First-principles data

When a slab model of the (110) surface of Y2ZnIn (roughly 10 Å in thickness, outermost In sites occupied by Pb) is calculated with SG4, the work function is 3.53 eV. When the (10-11) surface of GeSb2Se2Te2 [R-3m] (7.1 Å film) is calculated with r2SCAN meta-GGA, the work function is 4.62 eV. We ran r2SCAN meta-GGA on a (11-20) slab of IrRh2Pt [R-3m, No. 166] (thickness t = 6.8 Å) and found that its work function is 4.74 eV. When the (0001) surface of Zr2CuZn6 [P-3m1] (11.0 Å film) is calculated with r2SCAN meta-GGA, the work function is 4.50 eV. We ran BEEF-vdW on the (100) surface of PtSnTe [Pca21] (6.5 Å film) and found that its work function is 4.53 eV. We ran DFT (PBEsol) on a slab model of the (11-20) surface of YCuP (roughly 8 angstroms thick, using the ordered phase's crystallographic axes) and found that its work function is 3.87 eV. When a slab model of the (100) surface of PdAg4Sn (film thickness ~9 Å, plane indexed on the ordered lattice, Au replacing the outermost Ag atoms) is calculated with DFT (PBEsol), the work function is 5.00 eV. When an ultrathin sheet of MoReS3Te [Pmn2_1, No. 31] (2 layers thick) is calculated with r2SCAN+D3(BJ) (remark: doubtful), the work function is 4.43 eV.